Computed values

MACE-MPA-0 (machine-learned potential) predicts that In2GaAlO6 [Cm] has a bulk modulus of 101 GPa.